First-principles data

1. C11b WSi2, ε_biaxial = -2.4%, strain plane (001): PBEsol average DOS within approximately ±0.4 eV of the Fermi level 0.150 states/eV per atom
2. Ti2TaRuAl8 (Amm2, #38), neutral Al-on-Ti antisite (site 1 of 2), 36-atom simulation cell: r2SCAN average DOS within approximately ±0.4 eV of the Fermi level 0.486 states/eV per atom
3. Sr2AsH (P4/mmm, #123), Te on the As site, (001) biaxial strain ε_∥ = -1% (ordered-cell indexing), 1 of 8 sublattice sites: PBE average DOS within approximately ±0.4 eV of the Fermi level 0.091 states/eV per atom
4. Nb3W3C5 (Cm, #8): PBE average DOS within approximately ±0.4 eV of the Fermi level 0.404 states/eV per atom
5. ordered TiGe0.75Si1.25 (C2, #5), Sb on the Ge site (site 2 of 3), substituted fraction x = 1/9: PBEsol average DOS within approximately ±0.4 eV of the Fermi level 0.345 states/eV per atom
6. perovskite-type LaRh3B: r2SCAN (remark: doubtful) average DOS within approximately ±0.4 eV of the Fermi level 0.529 states/eV per atom
7. ZrCo2 (Fd-3m, #227), Hf on the Zr site, 25% Hf-doped: RPBE average DOS within approximately ±0.4 eV of the Fermi level 1.251 states/eV per atom
8. Ti4C3N (R-3m), O substituting for N, 1 in 4: PBE average DOS within approximately ±0.4 eV of the Fermi level 0.240 states/eV per atom
9. Ti2HfCN2 (P3m1, #156), neutral vacancy on the N sublattice (next to 3 Hf and 3 Ti), 24-atom simulation cell: PBEsol average DOS within approximately ±0.4 eV of the Fermi level 0.351 states/eV per atom
10. RuNiAl4 (R-3m, #166), Cu on the Ru site, substituted fraction x = 1/4: PBEsol average DOS within approximately ±0.4 eV of the Fermi level 0.458 states/eV per atom
11. Ge2Si3C3Sn2 (P3m1, #156): PBE average DOS within approximately ±0.4 eV of the Fermi level 0.112 states/eV per atom
12. Nb2CSn MAX phase: r2SCAN+rVV10 average DOS within approximately ±0.4 eV of the Fermi level 0.469 states/eV per atom
13. GeSi8C3 (P3m1), neutral C vacancy (site 1 of 3), 36-atom cell: PBE+D3(BJ) average DOS within approximately ±0.4 eV of the Fermi level 0.203 states/eV per atom
14. Mo2GaC MAX phase (P63/mmc), B substituting for C, under -0.75% of biaxial strain in the (0001) plane (on the ordered crystal's own axes), 25% B: r2SCAN average DOS within approximately ±0.4 eV of the Fermi level 0.533 states/eV per atom
15. Ni3PtGeSi3 (Pm): r2SCAN average DOS within approximately ±0.4 eV of the Fermi level 0.294 states/eV per atom, mixing enthalpy with respect to Pm Ni4GeSi3 and Pm Pt4GeSi3 -1.637 meV/atom
16. HfB2 (Cmmm): revTPSS average DOS within approximately ±0.4 eV of the Fermi level 0.092 states/eV per atom
17. CoNiSi4 (R-3m), neutral Si vacancy (10-fold site), 24-atom cell: LDA average DOS within approximately ±0.4 eV of the Fermi level 0.303 states/eV per atom
18. Co9S8 (I4/mmm, #139), neutral Co-on-S antisite (4-fold site), 34-atom simulation cell: PBE average DOS within approximately ±0.4 eV of the Fermi level 0.534 states/eV per atom, spin polarisation near the Fermi level 0.55 %, total spin magnetic moment of the cell 5.429 μ_B, maximum local spin moment 2.036 μ_B
19. NbV3O8 (Cmmm), neutral O vacancy (site 2 of 3), 24-atom cell: PBEsol average DOS within approximately ±0.4 eV of the Fermi level 0.507 states/eV per atom, spin polarisation near the Fermi level 46.48 %, total spin magnetic moment of the cell 9.114 μ_B, maximum local spin moment 1.622 μ_B
20. NbPbS2 (P63/mmc), Se substituting for S, 6.25% Se: r2SCAN (remark: doubtful) average DOS within approximately ±0.4 eV of the Fermi level 0.337 states/eV per atom
21. ZrAs2 (Pnma, #62), neutral vacancy on the Zr sublattice, 24-atom simulation cell: vdW-DF-cx average DOS within approximately ±0.4 eV of the Fermi level 0.324 states/eV per atom
22. BaCaSb4 (Pm), Bi substituting for Sb (site 4 of 4), 1 in 16: PBE average DOS within approximately ±0.4 eV of the Fermi level 0.285 states/eV per atom
23. BaSrNbTiO6 (P4/nmm, #129): PBEsol average DOS within approximately ±0.4 eV of the Fermi level 0.197 states/eV per atom
24. SrSnP (P4/nmm, #129), neutral vacancy on the Sr sublattice, 24-atom simulation cell: BLYP (remark: doubtful: the average over energy may be far from the value at the Fermi level itself, and can even change the other way) average DOS within approximately ±0.4 eV of the Fermi level 0.326 states/eV per atom